Calculated properties

AM05 predicts that ordered Ga₀.₇₅Al₀.₂₅Sb (P1) (Cm ordered phase, 42% dissimilar pairs) (remark: doubtful: it includes the strain energy of another functional's geometry) has a ΔE vs. Pm order of -0.107 meV per atom.

PBEsol predicts that ordered CdS₀.₅Se₀.₅ (Cm) (remark: doubtful: it includes the strain energy of another functional's geometry) has a ΔE vs. Pm order of 3.177 meV per atom.

r2SCAN+rVV10 gives ordered InSe₀.₅S₀.₅ (Amm2) (remark: doubtful: it includes the strain energy of another functional's geometry) a ΔE vs. Pm order of 3.107 meV per atom.

PBE predicts that Al2 B1 Ga1 N4 (Pmm2) has a ΔE vs. Pm order of -1.816 meV per atom.

LDA predicts that ScAlB2N4 (P1) (P1 order with 56% unlike pairs) (remark: doubtful: it includes the strain energy of another functional's geometry) has a ΔE vs. Pm order of -201.5 meV per atom.

LDA predicts that Hf2CN (P2/m) (remark: doubtful: it includes the strain energy of another functional's geometry) has a ΔE vs. Pm order of -6.450 meV per atom.

PET-MAD-S 1.6 (machine-learned potential) predicts that ordered GeS₀.₂₅Se₀.₇₅ (Cm) (remark: doubtful: it includes the strain energy of another functional's geometry) has a ΔE vs. Pm order of -0.672 meV per atom.

r2SCAN predicts that GaAlN2 (R3m) (R3m order with 25% unlike pairs) (remark: doubtful: it includes the strain energy of another functional's geometry) has a ΔE vs. Pm order of 2.810 meV per atom.

HSE06 gives ScInGaAlN4 (P1) (P1 order with 56% unlike pairs) (remark: doubtful: it includes the strain energy of another functional's geometry) a ΔE vs. Pm order of -2.439 meV per atom.

PBE predicts that As1 Ga1 In3 P3 (Imm2) (Imm2 ordered phase, 42% dissimilar pairs) has a ΔE vs. Pm order of 0.306 meV per atom.

r2SCAN gives Nb1 O5 Ta1 (P1) (P1 ordered phase, 67% dissimilar pairs) (remark: doubtful: it includes the strain energy of another functional's geometry) a ΔE vs. Pm order of -3.267 meV per atom.

PBEsol gives ordered MgS₀.₂₅Se₀.₇₅ (Cm) (Cm ordered phase, 46% dissimilar pairs) a ΔE vs. Pm order of -0.228 meV per atom.

rVV10 predicts that ordered SnS₀.₂₅Se₀.₇₅ (Cm) (remark: doubtful: the k-mesh, or the interpolation on it, may be too coarse) has a ΔE vs. Pm order of 0.344 meV per atom.